| Compound | Symmetry | Case | Method | Remark | Energy of substitution [eV] |
|---|---|---|---|---|---|
| triclinic Hf5S4Se6 | P-1 | sulfur-site arsenic (site 2 of 2), 1 in 8 | r²SCAN+D3(BJ) | - | 2.92 |
| triclinic MgBi2F12 | P-1 | fluorine-site chlorine (site 4 of 6), 1 in 24 | SevenNet-0+D3(BJ) (machine-learned potential) | - | 1.83 |
| triclinic Ge7Si7C2 | P1 | silicon-site indium (site 2 of 7), 1 in 14 | PET-OMat-S (machine-learned potential) | - | 1.18 |
| SbS | P-3m1 | Te substituting for Sb (site 2 of 3), 1 in 18 | r²SCAN-L | doubtful: it includes the strain energy of another functional's geometry | 0.57 |
| orthorhombic Sr3GeO | Imma | germanium-site bismuth, 1 in 8 | LDA | doubtful: it includes the strain energy of another functional's geometry | -0.59 |
| Pt2Si | P31m | Au substituting for Pt (11-fold site), 1 in 18 | r²SCAN | doubtful: it includes the strain energy of another functional's geometry | 0.65 |
| B20 cobalt monosilicide | P2_13 | cobalt-site tungsten, 1 in 16 | SevenNet-l3i5 (machine-learned potential) | - | 1.69 |
| rhombohedral Sc8As3PSe4 | R-3m | selenium-site chlorine (site 1 of 2), 1 in 8 | rVV10 | doubtful: it includes the strain energy of another functional's geometry | 0.22 |
| trigonal TiTa5Al2C4 | P3m1 | aluminum-site silicon (next to 6 Al and 6 Ta), 1 in 8 | HSE06 | - | 0.50 |
| orthorhombic V12SnGe3 | Pmmm | germanium-site aluminum (site 2 of 2), 1 in 6 | OFR2 | doubtful: it includes the strain energy of another functional's geometry | 0.80 |
| tetragonal Mg4Pd5Cu | P4/mmm | palladium-site platinum (next to 4 Cu, 4 Mg and 6 Pd), 1 in 20 | PBEsol | - | -0.11 |
| triclinic Mg13Ag2 | P-1 | silver-site copper, 1 in 6 | HSE06 | - | 0.35 |
| Rb3IrO4 | I4/mmm | Rh substituting for Ir, 1 in 4 | r²SCAN | - | 1.34 |
| rhombohedral Zr2Al2Si2C5 | R-3m | carbon-site boron (4-fold site), 1 in 15 | r²SCAN | - | 1.74 |
| Co2AuSe4 | I41/amd | Cl substituting for Se, 1 in 16 | r²SCAN | - | -0.22 |
| trigonal InGaAlAs3 | P3m1 | arsenic-site tin (next to 1 Al and 3 Ga), 1 in 12 | LDA | - | 1.39 |
| rhombohedral Zr3NbC2N2 | R-3m | niobium-site molybdenum, 1 in 4 | HSE06 | doubtful: it includes the strain energy of another functional's geometry | 1.62 |
| monoclinic InGa4Al3As8 | Pm | aluminum-site tin (site 1 of 3), 1 in 6 | r²SCAN | doubtful | 1.94 |
| triclinic InGa3Al2As6 | P1 | arsenic-site silicon (site 6 of 6), 1 in 12 | PET-OMat-S+D3(BJ) (machine-learned potential) | - | 1.54 |
| tetragonal La2AuCu2 | P4/mbm | copper-site cadmium, 1 in 12 | WC | doubtful: it includes the strain energy of another functional's geometry | 0.26 |
| ferroelectric LN | R3c | oxygen-site selenium, 1 in 24 | MACE-MPA-0+D3(BJ) (machine-learned potential) | - | 4.61 |
| AgIn3P2Se2 | P-4m2 | Cd substituting for In (next to 4 P), 1 in 12 | r²SCAN+rVV10 | - | 0.86 |
| hexagonal Ta2NbVN4 | P-6m2 | vanadium-site manganese, 1 in 4 | BEEF-vdW | doubtful | 2.19 |
| trigonal CaLaAl2Si2 | P-3m1 | calcium-site zirconium, 1 in 4 | PBEsol | - | -0.11 |
| TiVAl2 | P4/mmm | Sc substituting for Ti, 1 in 9 | r²SCAN+D3(BJ)-ATM | - | 0.35 |
| tetragonal VPd5As | P4/mmm | arsenic-site phosphorus, 1 in 4 | HSE06 | doubtful: it includes the strain energy of another functional's geometry | -0.36 |
| monoclinic In7AlP2Sb6 | Pm | phosphorus-site tin (next to 4 In), 1 in 4 | HSE06 | doubtful: it includes the strain energy of another functional's geometry | 0.88 |
| cubic Sc2FePt | Fm-3m | iron-site nickel, 1 in 8 | vdW-DF2 | doubtful: the run may have ended in a false, metastable or unconverged electronic or spin state | -0.94 |
| Ge7S2Se2Te3 | Cm | Sn substituting for Ge (site 6 of 7), 1 in 28 | r²SCAN | - | -0.35 |
| Ba3WO6 | C2/m | As substituting for O (3-fold site), 1 in 24 | r²SCAN | doubtful | 5.22 |
| Pt3Ni5 | Cmmm | Au substituting for Pt (next to 8 Ni and 4 Pt), 1 in 12 | PET-OMat-S (machine-learned potential) | - | 0.52 |
| Mg3V2O8 | Cmce | S substituting for O (site 1 of 3), 1 in 16 | HSE06 | - | 4.10 |